Simulation summary

Sc₃TiAs₂S₂ (space group P4/mmm) | r2SCAN | volume 18.6 Å³ per atom
Ba2SrNb2O8 (space group P21/c) | r2SCAN | magnetic moment 0.00 Bohr magnetons per atom
Mg₂NiFeO₄ (space group Imma), transition: Curie | r2SCAN+U fit to orders | Weiss constant from a fit to ordered spin states 100 K | magnon band width W_mag (fit to spin configurations) 26 meV | spin-wave stiffness constant from a fit to the energies of magnetic configurations 21 meV Å²
ScBe2C2 (space group P-3m1) | r2SCAN | C p-projected N(E_F) 0.252 per eV per atom of any kind
HoScS₂ (space group R3̄m) | PBE | shear modulus 46 GPa | modulus of elasticity 120 GPa
WB₂C₂ (space group P6₃/mmc) | HSE06 | computed bandgap 0.00 eV
VBr₂ (space group R3̄m) | r2SCAN+rVV10 | volume 25.2 Å³ per atom
Ni₃MnFe₂O₈ (space group Cm) | r2SCAN | density 5.53 g/cm3 | ΔE vs. competing phases 59 meV per atom | E_coh 5.05 eV per atom
Ta2Os (space group Cmcm) | PBE | density 18.22 g/cm3 | ΔE vs. competing phases 45 meV per atom | E_coh 8.51 eV per atom | DOS(E_F) 0.59 per eV per atom
CeHgV2O8 (space group I-4m2) | r2SCAN | magnetic moment 0.00 Bohr magnetons per atom
CsMnF₄ (space group P4/mbm) | r2SCAN+U | density 4.29 g/cm3
LaV₂Ru₂Ge (space group Cmcm) | r2SCAN+rVV10 | E_form -0.63 eV per atom